Within r2SCAN meta-GGA, a Ga atom (bonded to 4 O at 1.79 to 1.89 Å) in non-crystalline Ga-Zn oxide of metal composition Ga:Zn = 2:1 (defect-free, quenched sample 4) (remark: such values missed their lab check; a learned potential made the glass; the sign means little, as η is near 1) is found to have a quadrupole interaction constant C_Q of the ⁷¹Ga nucleus of -15.0 MHz and a quadrupole asymmetry parameter η of 0.96.
Within HSE06 on r²SCAN geometries, a Ga atom (with a share of the trapped electrons; neighbours O at 1.88, 1.91 and 2.00 Å; nearest metal Zn at 2.38 Å; 1.34 Å from the defect) at an O vacancy with one H 4.0 Å away (charge -1; as H on metal; the missing O was bonded to 2 Ga and 2 Zn; the metals nearest to the vacant site are Ga at 1.3 Å, Zn at 1.8 Å, Zn at 2.1 Å, Zn at 3.2 Å and Zn at 3.4 Å) in non-crystalline Ga-Zn oxide of metal composition Ga:Zn = 1:1 (remark: such values missed their lab check; a learned potential made the glass; metals trap two of the electrons) is found to have a quadrupole interaction constant C_Q of the ⁷¹Ga nucleus of -27.6 MHz and a quadrupole asymmetry parameter η of 0.52.
Within LAK on r²SCAN geometries, a Ga atom (with a share of the trapped electrons; neighbours O at 1.90, 1.94 and 2.01 Å; H at 2.07 Å; nearest metal Ga at 2.49 Å; 1.44 Å from the defect) at an O vacancy holding one H (charge -1; as H on metal; the missing O was bonded to 3 Ga; nearest metals Ga at 1.4 Å, Ga at 1.7 Å, Ga at 2.1 Å, Ga at 3.1 Å and Ga at 3.5 Å) in Ga2O3 with an amorphous structure (remark: such values missed their lab check; a learned potential made the glass; metals trap two of the electrons) is found to have a quadrupole interaction constant C_Q of the ⁷¹Ga nucleus of -28.3 MHz and a quadrupole asymmetry parameter η of 0.43.
Within r2SCAN meta-GGA, a Ga atom (bonded to 4 O; 3.81 Å from the defect) at an O vacancy holding one H (charge -1; as H on metal; the missing O was bonded to 1 In, 2 Ga and 1 Zn; nearest metals In at 1.6 Å, Ga at 2.0 Å, Ga at 2.1 Å, Zn at 2.7 Å and Ga at 3.5 Å) in a-In–Ga–Zn–O with cation ratio In:Ga:Zn = 2:3:1 (remark: such values missed their lab check; a learned potential made the glass; it may ionize in a larger cell; metals trap two of the electrons, and in HSE06 such forms are almost never as stable as charge +1) is found to have a quadrupole interaction constant C_Q of the ⁷¹Ga nucleus of -15.1 MHz and a quadrupole asymmetry parameter η of 0.61.
Within LAK on r²SCAN geometries, a Ga atom (bonded to 4 O; 2.76 Å from the defect) at an O vacancy (charge 0; the missing O was bonded to 4 Ga; nearest metals Ga at 1.9 Å, Ga at 1.9 Å, Ga at 2.4 Å, Ga at 2.8 Å and Ga at 3.1 Å) in non-crystalline In-Ga oxide of metal composition In:Ga = 1:5 (remark: such values missed their lab check; a learned potential made the glass; includes a lasting rearrangement of the glass) is found to have a quadrupole interaction constant C_Q of the ⁷¹Ga nucleus of -11.0 MHz.
A Ga atom (bonded to 4 O; to 5 O without the defect; 3.45 Å from the defect) at interstitial H (charge -1; as a hydroxyl; nearest metals Zn at 2.3 Å, Zn at 2.4 Å, Ga at 2.6 Å, Zn at 2.8 Å and Ga at 3.1 Å) in a-In–Ga–Zn–O with cation ratio In:Ga:Zn = 1:2:1 was studied in LAK on r²SCAN geometries (remark: such values missed their lab check; a learned potential made the glass; metals trap two of the electrons, and in HSE06 such forms are almost never as stable as charge +1), where its quadrupole interaction constant C_Q of the ⁷¹Ga nucleus equals 9.0 MHz.
A Ga atom (bonded to 4 O; 3.70 Å from the defect) at interstitial H (charge +1; as a hydroxyl; nearest metals Zn at 2.6 Å, In at 2.7 Å, In at 3.0 Å, In at 3.0 Å and In at 3.0 Å) in amorphous In-Ga-Zn oxide (In:Ga:Zn = 2:1:1) was studied in r2SCAN meta-GGA (remark: such values missed their lab check; a learned potential made the glass; includes a lasting rearrangement of the glass; the sign means little, as η is near 1), where its quadrupole interaction constant C_Q of the ⁷¹Ga nucleus equals 11.7 MHz and its quadrupole asymmetry parameter η equals 0.93.
A Ga atom (bonded to 4 O; to 5 O without the defect; 2.30 Å from the defect) at an O vacancy holding one H (charge +1; as H on metal; the missing O was bonded to 2 In and 2 Ga; nearest metals Ga at 1.8 Å, In at 2.2 Å, Ga at 2.3 Å, In at 2.4 Å and Ga at 3.4 Å) in amorphous In-Ga oxide (In:Ga = 2:1) was studied in r2SCAN meta-GGA (remark: such values missed their lab check; a learned potential made the glass; the structure isn't a minimum in HSE06), where its quadrupole interaction constant C_Q of the ⁷¹Ga nucleus equals 37.0 MHz and its quadrupole asymmetry parameter η equals 0.19.
A Ga atom (bonded to 4 O; 2.91 Å from the defect) at interstitial H (charge +1; as a hydroxyl; nearest metals Ga at 2.4 Å, Zn at 2.4 Å, Ga at 2.9 Å, Zn at 3.0 Å and In at 3.3 Å) in amorphous In-Ga-Zn oxide (In:Ga:Zn = 2:1:2) was studied in r2SCAN meta-GGA (remark: such values missed their lab check; a learned potential made the glass), where its quadrupole interaction constant C_Q of the ⁷¹Ga nucleus equals 14.2 MHz and its quadrupole asymmetry parameter η equals 0.39.
A Ga atom (bonded to 5 O; 2.65 Å from the defect) at interstitial H (charge -1; as a hydroxyl; nearest metals Ga at 2.3 Å, Ga at 2.6 Å, In at 2.6 Å, Ga at 2.6 Å and In at 2.7 Å) in non-crystalline In-Ga oxide of metal composition In:Ga = 1:1 was studied in r2SCAN meta-GGA (remark: such values missed their lab check; a learned potential made the glass; metals trap two of the electrons, and in HSE06 such forms are almost never as stable as charge +1; includes a lasting rearrangement of the glass), where its quadrupole interaction constant C_Q of the ⁷¹Ga nucleus equals 12.6 MHz and its quadrupole asymmetry parameter η equals 0.45.
Within HSE06 on r²SCAN geometries, a Ga atom (bonded to 4 O at 1.80 to 1.90 Å) (the lower in coupling of 2 such) in amorphous Ga-Zn oxide (Ga:Zn = 5:1) (defect-free, quenched sample 3) (remark: such values missed their lab check; a learned potential made the glass) is found to have a quadrupole interaction constant C_Q of the ⁷¹Ga nucleus of -16.0 MHz.
A Ga atom (bonded to 4 O; 2.58 Å from the defect) at interstitial H (charge +1; as a hydroxyl; nearest metals Zn at 2.3 Å, Zn at 2.4 Å, Zn at 2.4 Å, Ga at 2.6 Å and Zn at 3.1 Å) in non-crystalline Ga-Zn oxide of metal composition Ga:Zn = 1:5 was studied in r2SCAN meta-GGA (remark: such values missed their lab check; a learned potential made the glass; includes a lasting rearrangement of the glass), where its quadrupole interaction constant C_Q of the ⁷¹Ga nucleus equals 13.3 MHz and its quadrupole asymmetry parameter η equals 0.79.
Within r2SCAN meta-GGA, a Ga atom (bonded to 4 O; 3.13 Å from the defect) at interstitial H (charge +1; as a hydroxyl; nearest metals Ga at 2.4 Å, Ga at 2.4 Å, Ga at 2.7 Å, In at 3.1 Å and Ga at 3.1 Å) in a-In–Ga–Zn–O with cation ratio In:Ga:Zn = 1:4:1 (remark: such values missed their lab check; a learned potential made the glass; the sign means little, as η is near 1) is found to have a quadrupole interaction constant C_Q of the ⁷¹Ga nucleus of -12.1 MHz and a quadrupole asymmetry parameter η of 0.90.
Within HSE06 on r²SCAN geometries, a Ga atom (bonded to 5 O at 1.82 to 2.14 Å) in a-In–Ga–Zn–O with cation ratio In:Ga:Zn = 3:1:1 (defect-free, quenched sample 7) (remark: such values missed their lab check; a learned potential made the glass) is found to have a quadrupole interaction constant C_Q of the ⁷¹Ga nucleus of -29.9 MHz.
A Ga atom (bonded to 4 O; 3.49 Å from the defect) at an O vacancy holding one H (charge +1; as H on metal; the missing O was bonded to 2 Ga and 2 Zn; nearest metals Zn at 1.8 Å, Ga at 1.9 Å, Ga at 2.4 Å, Zn at 2.4 Å and Ga at 3.5 Å) in amorphous In-Ga-Zn oxide (In:Ga:Zn = 1:3:6) was studied in r2SCAN meta-GGA (remark: such values missed their lab check; a learned potential made the glass), where its quadrupole interaction constant C_Q of the ⁷¹Ga nucleus equals -18.8 MHz and its quadrupole asymmetry parameter η equals 0.51.
Within r2SCAN meta-GGA, a Ga atom (with a share of the trapped electrons; neighbours O at 1.84, 1.89 and 1.93 Å; nearest metal Ga at 2.44 Å; 1.74 Å from the defect) at an O vacancy holding one H (charge -1; as H on metal; the missing O was bonded to 2 Ga and 1 Zn; nearest metals Ga at 1.5 Å, Ga at 1.7 Å, Zn at 2.1 Å, Zn at 3.2 Å and Zn at 3.4 Å) in a-In–Ga–Zn–O with cation ratio In:Ga:Zn = 1:1:2 (remark: such values missed their lab check; a learned potential made the glass; metals trap two of the electrons, and in HSE06 such forms are almost never as stable as charge +1; the sign means little, as η is near 1) is found to have a quadrupole interaction constant C_Q of the ⁷¹Ga nucleus of 15.1 MHz and a quadrupole asymmetry parameter η of 0.85.